Simulation summary

r2SCAN+rVV10 gives Cu(C4H4N2)(NO3)2·2H2O in C2/c an elastic shear modulus of 14 GPa and an elastic modulus (E) of 37 GPa.
r2SCAN+rVV10 gives the (121) surface plane of γ-dicalcium silicate in Pnma a specific surface energy of 1.33 J m-2.
r²SCAN predicts that the (110) surface plane of cubic Ta2NbRe in Fm-3m has a specific surface energy of 2.80 J m-2.
HSE06 gives MgGaF5 in C2221 a theoretical minimum direct band gap of 8.44 eV and a theoretical fundamental gap including spin–orbit effects of 8.33 eV.